Computed values

Crystal  Symmetry  Case  Functional  Remark  Result
Sr4PbO6  R-3c  -  DFT-PBEsol  doubtful: two programs disagree under PBEsol  orientationally averaged effective hole mass (harmonic average) 2.556 m₀
BaPbCl4  P4/mmm, tetragonal  -  rSCAN  -  orientationally averaged effective hole mass (harmonic average) 1.513 m₀
Rb3KAg2P2  Pm  Cd substituting for Ag, 1 in 8  DFT-HSE06  -  ΔE_sub 0.96 eV
layered hexagonal MgMoN2  -  substitutional Be on the Mg site (BeMg), 1 in every 8 substituted  DFT-PBEsol  -  ΔE_sub 1.36 eV
LaYRu4  F-43m  neutral Y vacancy, 24-atom cell  r²SCAN+SOC  -  DOS within ~0.4 eV of E_F 1.207 states/eV per atom
La2ScRh4P3  P-4m2  neutral La vacancy, 30-atom cell, from the pure elements  DFT-r2SCAN  -  E_form 3.78 eV
WNi5PtCu5  Cm, monoclinic  -  DFT-r2SCAN  -  mass density 11.67 g/cm³; mean nearest-neighbour distance 2.482 Å; a-axis lattice constant 11.04 Å; unit cell dimension b 3.669 Å; c-axis length 6.955 Å; lattice parameter β (conventional cell) 90.33 degrees
CaRh3Ga2  P6/mmm, hexagonal  neutral H interstitial (H(i)), periodic cell with 36 atoms  SCAN+rVV10  -  DOS within ~0.4 eV of E_F 0.520 states/eV per atom